Simulation summary

r²SCAN+rVV10 gives C7H12AlBCl6N2 (space group P21) a VB1–VB2 splitting of 0.00 eV.
r²SCAN+rVV10 predicts that InSiS3 (space group P-31m) has a VB1–VB2 splitting of 0.29 eV.
r²SCAN gives Cs2PbCdF6 (space group Fm-3m) a VB1–VB2 splitting of 1.64 eV.
r²SCAN predicts that Li3Ge2Cl7 (space group Cmc21) has a VB1–VB2 splitting of 0.09 eV.
r²SCAN predicts that BeSb2O6 (space group P42/mnm) has a VB1–VB2 splitting of 0.45 eV.
r²SCAN+rVV10 gives InGaHfCl6 (space group P312) a VB1–VB2 splitting of 0.36 eV.
r²SCAN gives KSmP2S7 (space group P21/c) a VB1–VB2 splitting of 0.00 eV.
r²SCAN+rVV10 gives C18H12Dy2O14 (space group P-1) a VB1–VB2 splitting of 0.28 eV.
r²SCAN predicts that YRuH5 (space group Immm) has a VB1–VB2 splitting of 0.36 eV.
r²SCAN predicts that Na2B2Se7 (space group C2/c) has a VB1–VB2 splitting of 0.09 eV.
r²SCAN+rVV10 gives K3Na3PbCl8 (space group R-3m) a VB1–VB2 splitting of 1.09 eV.
r²SCAN predicts that Cs3(B12H12)Cl (space group R-3m) has a VB1–VB2 splitting of 0.00 eV.
r²SCAN+rVV10 gives Cd2ZnSe2S (space group Cmc21) a VB1–VB2 splitting of 0.00 eV.
r²SCAN gives LiScPdGe (space group F-43m) a VB1–VB2 splitting of 0.22 eV.
r²SCAN gives Zr3O3N2 (space group Cmc21) a VB1–VB2 splitting of 0.24 eV.
r²SCAN gives ZrPtGe (space group F-43m) a VB1–VB2 splitting of 0.00 eV.
r²SCAN+rVV10 predicts that C11H10Br2N4 (space group C2/c) has a VB1–VB2 splitting of 0.00 eV.
r²SCAN gives RbTlCaF4 (space group I4mm) a VB1–VB2 splitting of 1.13 eV.
r²SCAN gives magnesite (magnesium carbonate) a VB1–VB2 splitting of 0.00 eV.
r²SCAN gives Sr2ScSbO6 (space group P21/c) a VB1–VB2 splitting of 0.00 eV.
r²SCAN predicts that CsMg2Zn2P3 (space group Pmmm) has a VB1–VB2 splitting of 0.00 eV.
r²SCAN+rVV10 predicts that CsNaAg2Cl4 (space group I222) has a VB1–VB2 splitting of 1.45 eV.
r²SCAN gives Cs2RbMg3H9 (space group R-3m) a VB1–VB2 splitting of 0.14 eV.
r²SCAN+rVV10 predicts that potassium lead tribromide (space group R3c) has a VB1–VB2 splitting of 0.96 eV.